Calculated properties

## SnSeS in Imma
PW91 results
remark: doubtful: it includes the strain energy of another functional's geometry
ΔE_mix vs. Fd3̄m SnS₂ and Fd3̄m SnSe₂: 2.875 meV/atom

## ordered SnSe₀.₅S₁.₅ in R3̄m, #166
PBE results
ΔE_mix vs. Fd3̄m SnS₂ and Fd3̄m SnSe₂: 2.426 meV/atom